DFT results

r2SCAN predicts that Co2Pd3Zn4 (space group I4/mmm, No. 139) has a shear modulus of 48 GPa and an elastic modulus (E) of 131 GPa.
r2SCAN+U predicts that Cu4SiO6 (space group C222) has a shear modulus of 33 GPa and an elastic modulus (E) of 92 GPa.
r2SCAN+rVV10 predicts that MnPdSb6 (space group Pn-3, No. 201) has a shear modulus of 36 GPa and an elastic modulus (E) of 83 GPa.
r2SCAN+U predicts that Mn2O3 (space group C2/c) has a shear modulus of 75 GPa and an elastic modulus (E) of 196 GPa.
r2SCAN gives CN2O2Y2 (space group P-3m1, No. 164) a shear modulus of 28 GPa and an elastic modulus (E) of 78 GPa.
r2SCAN predicts that Al5Mn3 (space group I4/mmm, No. 139) has a shear modulus of 86 GPa and an elastic modulus (E) of 200 GPa.
r2SCAN predicts that Mg5N8Ta3 (space group R-3m, No. 166) has a shear modulus of 156.8 GPa and an elastic modulus (E) of 377 GPa.
r2SCAN predicts that Al4PtRh3 (space group P4/mmm, No. 123) has a shear modulus of 88 GPa and an elastic modulus (E) of 232 GPa.
r2SCAN+rVV10 gives MnS (space group R-3m, No. 166) a shear modulus of 11 GPa and an elastic modulus (E) of 30 GPa.
r2SCAN predicts that O8ReRu2W (space group Pnn2, No. 34) has a shear modulus of 125 GPa and an elastic modulus (E) of 320 GPa.
r2SCAN+rVV10 gives Th2COTe (space group I-4m2) a shear modulus of 39 GPa and an elastic modulus (E) of 100 GPa.
PBEsol gives CuLi2N2NiSr (space group I-4m2, No. 119) a shear modulus of 49 GPa and an elastic modulus (E) of 125 GPa.
r2SCAN predicts that Al5Gd3O12 (space group P-3m1, No. 164) has a shear modulus of 78 GPa and an elastic modulus (E) of 206 GPa.
r2SCAN gives CoFeGa2 (space group P4/mmm, No. 123) a shear modulus of 46 GPa and an elastic modulus (E) of 127 GPa.
r2SCAN+U predicts that Cr3O5 (space group C2/c, No. 15) has a shear modulus of 115 GPa and an elastic modulus (E) of 293 GPa.
r2SCAN gives Cu2MoO5 (space group I4_1/a, No. 88) a shear modulus of 36 GPa and an elastic modulus (E) of 96 GPa.
r2SCAN+U gives Bi2MnNiO6 (space group C2/c, No. 15) a shear modulus of 71 GPa and an elastic modulus (E) of 182 GPa.
r2SCAN+U+rVV10 gives Cl6Fr4Mn (space group P4/m, No. 83) a shear modulus of 8 GPa and an elastic modulus (E) of 20 GPa.
r2SCAN predicts that MnPt4Ag (space group P4/mmm) has a shear modulus of 67 GPa and an elastic modulus (E) of 181 GPa.
r2SCAN gives B6Be2Nb3Ti (space group P6/mmm, No. 191) a shear modulus of 242 GPa and an elastic modulus (E) of 552 GPa.
r2SCAN predicts that GaMn3Y2 (space group R-3m, No. 166) has a shear modulus of 49 GPa and an elastic modulus (E) of 118 GPa.
r2SCAN+rVV10 gives As3Mn12PTe6 (space group Cm, No. 8) a shear modulus of 20 GPa and an elastic modulus (E) of 51 GPa.
PBEsol predicts that GaTaO4 (space group I41/a) has a shear modulus of 89.1 GPa and an elastic modulus (E) of 239 GPa.
r2SCAN gives AsCrHf (space group P-62m, No. 189) a shear modulus of 69 GPa and an elastic modulus (E) of 175 GPa.
r2SCAN+U predicts that NaBaWMoO6 (space group F-43m) has a shear modulus of 91 GPa and an elastic modulus (E) of 231 GPa.
r2SCAN predicts that AlN2Ti (space group R-3m, No. 166) has a shear modulus of 208.6 GPa and an elastic modulus (E) of 502 GPa. Experiment gives Ti0.5Al0.5N (alloy) a Young's modulus of 450 GPa (film, sputtered coating, approximate value, residual stress -1.5 GPa).
r2SCAN predicts that As2CoFe (space group P2_1/m, No. 11) has a shear modulus of 86 GPa and an elastic modulus (E) of 212 GPa.
r2SCAN predicts that FeRhSb (space group F-43m) has a shear modulus of 38 GPa and an elastic modulus (E) of 106 GPa.
r2SCAN gives CCo2Mn2 (space group P4/mmm, No. 123) a shear modulus of 78 GPa and an elastic modulus (E) of 197 GPa.
r2SCAN+rVV10 predicts that CuRb2S2 (space group Immm, No. 71) has a shear modulus of 15 GPa and an elastic modulus (E) of 40 GPa.
r2SCAN+U predicts that Cu5FeO4 (space group P-1, No. 2) has a shear modulus of 11 GPa and an elastic modulus (E) of 31 GPa.
r2SCAN predicts that CrGa2Hf6Mn3N2 (space group Ima2, No. 46) has a shear modulus of 100 GPa and an elastic modulus (E) of 243 GPa.